Calculated properties

| Crystal | Space group | Case | Theory | Remark | Result |
|---|---|---|---|---|---|
| uncoated NiAl(110) substrate | - | ordered monolayer of the thiol C12H26S (R-SH → RS* + ½ H2, R = dodecyl), molecular coverage 3.46 nm⁻², 2 per periodic cell | optB88-vdW on rev-vdW-DF2 geometries | not checked against measurements; noisy by about 0.05 eV | work function of the bare surface 4.90 eV |
| wurtzite Ga$_{0.67}$Sc$_{0.33}$N(0001) film sandwiched between Ni-terminated NiAl(001) electrodes under short-circuit conditions | - | monodomain layer 8 cation planes thick, lower-fraction cation ordered into zigzag chains, abrupt junctions, NiAl (CsCl prototype) strained to be commensurate with the layer | RPBE on r2SCAN+rVV10 geometries | the same calculation in HSE06 missed its lab check | n-type SBH (polarization away from the interface) 1.82 eV; electron SBH at the interface on the head side of the polarization vector 1.42 eV; hole barrier Φ$_h$ at the interface with negative bound polarization charge 1.35 eV; Φ$_p$ (P pointing toward the interface) 1.74 eV |
| product complex of the gas-phase ligand exchange Cu(P(CH3)3)(acac) + SiH2Cl2 → Cu(P(CH3)3)Cl + SiH2ClOC(CH3)(CHC(CH3)(O)) | - | singlet; acac: acetylacetonate | r2SCAN-D4//ωB97X-D3(BJ) | not checked against measurements | H(298 K) − ΣH(free reactants, 298 K) -77.8 kJ mol⁻¹ |
| amorphous As$_2$Se$_3$ network | - | one N2 molecule, transition-state structure in one cell's limiting constriction, whose centre lies 2.17 Å from the nearest atom of the undistorted network, shortest contact 2.96 Å from guest N to host As | r2SCAN+rVV10 | a learned potential made the glass; one of the path's saddles is unconfirmed, so the barrier may be too low; a lower path may be missing; the top is approximate, as no saddle converged | QTAIM charge of the molecule -0.12 e; bond length of the molecule 1.117 angstrom; Δr$_{max}$ of the host atoms 1.62 angstrom; strain energy E$_{strain}$ of the host glass 0.76 eV |
| aminated m-HfO$_2$(001) surface with bridging NH$_2$ and bridging OH coverages of 3.8 and 3.8 nm⁻², respectively | - | F atom (bonded to 2 Hf of the surface) of reacted F2 (split into F (on N) and F (on Hf)), adsorbate coverage of 0.95 per nm² | PBEsol ΔSCF on r2SCAN+rVV10 geometries | not checked against measurements; the surface is metastable, as it has a lower form; other products may be lower | chemical shift ΔE$_b$ of the fluorine 1s binding energy relative to fluorine bonded to fluorine in F$_2$ vapour -7.51 eV |
| WSi$_2$ | I4/mmm, tetragonal | one C atom captured by the Si monovacancy, C with 1 Si and 4 W neighbors | r2SCAN meta-GGA | - | ħω_min of the three C normal modes (frozen host) 38 meV; ħω_2 of C in the frozen host (ω$_1$ ≤ ω$_2$ ≤ ω$_3$) 47 meV; highest vibrational mode energy ħω of C (host atoms fixed) 47 meV |
| V$_2$N | P$\bar{3}$1m, trigonal | solute Mg atoms, Δμ$_i$ ≤ 0 and vacancy E$_f$ ≥ 0 as the only bounds on the rich limits, no limits from other compounds | RPBE on r2SCAN geometries | the same calculation in r2SCAN missed its lab check | activation energy for V-vacancy-mediated diffusion at equilibrium under V-rich conditions, referenced to the most stable site 4.86 eV; activation energy for V-vacancy-mediated diffusion at equilibrium under N-rich conditions, referenced to the most stable site 3.59 eV |
| amorphous In-Ga-Zn oxide (In:Ga:Zn = 1:1:4) | - | O atom (bonded to 3 Zn; 3.92 Å from the defect) at interstitial H (charge -1; as a hydroxyl; nearest metals Zn at 2.4 Å, Ga at 2.6 Å, Zn at 2.6 Å, Ga at 2.7 Å and Zn at 2.8 Å) | LAK on r2SCAN geometries | such values missed their lab check; a learned potential made the glass; the structure isn't a minimum in HSE06; it may ionize in a larger cell; metals trap two of the electrons, and in HSE06 such forms are almost never as stable as charge +1; includes a lasting rearrangement of the glass | C_Q (e²qQ/h) of ¹⁷O 4.43 MHz |
| single W adatom on a 1-ML pseudomorphic Ru overlayer on Mo(110) | - | - | GGA-PBEsol | not checked against measurements; probably depends on the cell's size; the added element's arrangement is assumed | hopping barrier along the easiest diffusion direction 0.709 eV; E$_a$ for exchange with a surface atom 0.500 eV |
| Ru(0001), with a quarter layer of O in hcp hollows (2×2) | - | O atom (bonded to C, and to Ru of the surface; accepting an H bond from O) of intact adsorbed 2,2,6,6-tetramethyl-3,5-heptanedione (enol), coverage 0.57 per nm² | RPBE ΔSCF on r2SCAN+rVV10 geometries | its lab check passed, but had no case like this | binding energy of the O 1s photoemission line (zero at the Fermi level, calibrated using one measured line) 531.17 eV |
| a-InGaZnO (In:Ga:Zn = 4:2:3) | - | hydroxyl's O at interstitial H (charge +1) | LAK with a full core hole on r2SCAN geometries | such values missed their lab check; a learned potential made the glass; some sites aren't minima in HSE06; some sites include a lasting rearrangement of the glass | O K-edge NEXAFS centroid position (528 to 548 eV, broadened by 1 eV, energy axis calibrated on the experimental ZnO peak, mean of the 4 absorbing sites with a first coordination shell of 3 In) 539.19 eV; ΔE$_{onset}$ at the O K absorption edge (same atom, with defect minus without), mean over 24 sites 1.89 eV; shift in the O K-edge onset energy relative to the same atom in the defect-free structure, lowest value among 24 sites 1.04 eV; shift of the O K-edge absorption threshold with respect to the same atom in the absence of the defect, maximum across 24 sites 2.60 eV; 1σ scatter of the energy shift of the O K-edge XAS onset over 24 sites 0.39 eV |
| MoOCl$_3$ + BCl$_3$ → Mo(BCl$_2$O)Cl$_4$ (addition, gas phase) | - | - | r2SCAN-D4//ωB97X-D3(BJ) | not checked against measurements | H(products) − H(reactants) at 298 K -44.8 kJ mol⁻¹ |
| AlN(10-10), with one F on each top Al and one H on each top N | - | recoil ejection of Al from the surface, kick along the outward normal to the Al atom, which has 4 Al-N bonds to the surface and lies 2.45 Å below the highest atom, 0.93 nm² cell at 0 K | r2SCAN molecular dynamics | not checked against measurements | estimated outward kinetic energy of the ejected Al atom after a recoil of 23.61 eV 1.26 eV; estimated outward kinetic energy of the ejected Al atom after a recoil of 24.86 eV 2.79 eV |
| amorphous Ga-Zn oxide (Ga:Zn = 5:1) | - | O atom (neighbours Ga at 1.84 Å (which has 4 O), Ga at 1.89 Å (5 O), Zn at 2.02 Å (5 O)), defect-free, quenched sample 8, 1 eV broadening, energy scale calibrated to ZnO's measured peak | r2SCAN with a full core hole | not checked against measurements; a learned potential made the glass | O K-edge absorption intensity at the top of peak 1 of 3 (as a cross section) 0.95 Mb; X-ray absorption cross-section σ at the 2nd of 3 O K-edge peaks 1.19 Mb; absolute height of the 3rd of 3 oxygen K-edge absorption peaks 0.32 Mb |
| vapor-phase ligand metathesis of GaF$_3$ with SiH$_2$I$_2$ giving GaF$_2$I and SiH$_2$FI | - | - | ωB97X-D3(BJ) | - | reaction entropy change ΔS at 298 K and a pressure of 1 bar 14.9 J/(mol K); ΔZPVE from reactants to products 1.6 kJ mol⁻¹ |
| A-La$_2$O$_3$ | - | vanadium substitutional on lanthanum, spin-polarized, total moment 1 μB at charge state +1 and 2 μB at charge state 0 | DD-r2SCAN + one-dimensional multiphonon theory with HSE06 coupling | the host also self-traps holes; from an extrapolated curve; such values missed their lab check badly, and real capture can be far faster | direct nonradiative multiphonon hole capture cross section at room temperature, initial charge state 0 1.2e-21 cm² |